Within r2SCAN meta-GGA, monoclinic Cu₂Ni₂Rh [No. 12] is found to have a plasma energy of 4.63 eV, a r.m.s. Fermi speed of 3.14 ×10⁵ m/s, a bulk resistivity × electron mean free path of 9.34 ×10⁻¹⁶ Ω m², a ħω_p,min of 4.13 eV, a maximum plasma frequency of 5.11 eV and a ρλ product along the best axis of 8.26 ×10⁻¹⁶ Ω m².

Within r2SCAN meta-GGA, orthorhombic Ag₅BiSc₆ [No. 71] is found to have a plasma energy of 3.00 eV, a r.m.s. Fermi speed of 3.08 ×10⁵ m/s, a bulk resistivity × electron mean free path of 18.1 ×10⁻¹⁶ Ω m², a ħω_p,min of 2.63 eV, a maximum plasma frequency of 3.28 eV and a ρλ product along the best axis of 15.7 ×10⁻¹⁶ Ω m².

Within r2SCAN meta-GGA, tetragonal CaGe₂LaPt₅ [No. 123] is found to have a plasma energy of 3.22 eV, a r.m.s. Fermi speed of 4.59 ×10⁵ m/s, a bulk resistivity × electron mean free path of 24.5 ×10⁻¹⁶ Ω m², a ħω_p,min of 2.80 eV, a maximum plasma frequency of 3.40 eV and a ρλ product along the best axis of 21.6 ×10⁻¹⁶ Ω m².

tetragonal ordered W₀.₆₂₅Mo₀.₃₇₅ [No. 123] was studied in r2SCAN meta-GGA, where its plasma energy equals 7.14 eV, its r.m.s. Fermi speed equals 8.56 ×10⁵ m/s, its bulk resistivity × electron mean free path equals 8.92 ×10⁻¹⁶ Ω m², its ħω_p,min equals 7.01 eV, its maximum plasma frequency equals 7.20 eV and its ρλ product along the best axis equals 8.77 ×10⁻¹⁶ Ω m².

Within r2SCAN meta-GGA, cubic B₆Fe₂₂Sc [No. 225] is found to have a plasma energy of 2.33 eV, a r.m.s. Fermi speed of 2.29 ×10⁵ m/s, a bulk resistivity × electron mean free path of 26.6 ×10⁻¹⁶ Ω m² and a transport spin polarization Pt of 50 %.

Within r2SCAN meta-GGA, orthorhombic Pd₄Ti₃Zn₄ [No. 71] is found to have a plasma energy of 2.93 eV, a r.m.s. Fermi speed of 4.89 ×10⁵ m/s, a bulk resistivity × electron mean free path of 30.7 ×10⁻¹⁶ Ω m², a ħω_p,min of 0.83 eV, a maximum plasma frequency of 3.62 eV and a ρλ product along the best axis of 21.2 ×10⁻¹⁶ Ω m².

orthorhombic CoMo₂Rh [No. 47] was studied in r2SCAN meta-GGA, where its plasma energy equals 5.42 eV, its r.m.s. Fermi speed equals 5.50 ×10⁵ m/s, its bulk resistivity × electron mean free path equals 9.97 ×10⁻¹⁶ Ω m², its ħω_p,min equals 4.24 eV, its maximum plasma frequency equals 6.60 eV and its ρλ product along the best axis equals 6.73 ×10⁻¹⁶ Ω m².

Within r2SCAN meta-GGA, monoclinic Ag₃AuZn₂ [No. 12] is found to have a plasma energy of 7.22 eV, a r.m.s. Fermi speed of 10.9 ×10⁵ m/s, a bulk resistivity × electron mean free path of 10.7 ×10⁻¹⁶ Ω m², a ħω_p,min of 6.35 eV, a maximum plasma frequency of 8.08 eV and a ρλ product along the best axis of 8.84 ×10⁻¹⁶ Ω m².

Within r2SCAN meta-GGA, tetragonal Al₈NiZr₂ [No. 123] is found to have a plasma energy of 4.44 eV, a r.m.s. Fermi speed of 5.58 ×10⁵ m/s, a bulk resistivity × electron mean free path of 15.5 ×10⁻¹⁶ Ω m², a ħω_p,min of 3.38 eV, a maximum plasma frequency of 4.89 eV and a ρλ product along the best axis of 13.7 ×10⁻¹⁶ Ω m².

Within r2SCAN meta-GGA, Au5In6 [C2/m] is found to have a plasma energy of 5.62 eV, a r.m.s. Fermi speed of 8.56 ×10⁵ m/s, a bulk resistivity × electron mean free path of 14.3 ×10⁻¹⁶ Ω m², a ħω_p,min of 5.05 eV, a maximum plasma frequency of 6.01 eV and a ρλ product along the best axis of 12.9 ×10⁻¹⁶ Ω m².

Within r2SCAN meta-GGA, tetragonal CoCrN₂ [No. 122] is found to have a plasma energy of 0.72 eV, a r.m.s. Fermi speed of 1.70 ×10⁵ m/s, a bulk resistivity × electron mean free path of 166 ×10⁻¹⁶ Ω m², a ħω_p,min of 0.71 eV, a maximum plasma frequency of 0.73 eV and a ρλ product along the best axis of 166 ×10⁻¹⁶ Ω m².

Within r2SCAN meta-GGA, AlB2-type yttrium disilicide is found to have a plasma energy of 7.12 eV, a r.m.s. Fermi speed of 7.79 ×10⁵ m/s, a bulk resistivity × electron mean free path of 8.12 ×10⁻¹⁶ Ω m², a ħω_p,min of 5.37 eV, a maximum plasma frequency of 7.85 eV and a ρλ product along the best axis of 6.89 ×10⁻¹⁶ Ω m².